Bi3Sc5S (P6_3/mcm, hexagonal) by r2SCAN => formation energy -1.07 eV/atom
In3Au6Sb2 (P2_1/c, monoclinic) by HSE06 (remark: doubtful: it includes the strain energy of another functional's geometry) => formation energy -0.08 eV/atom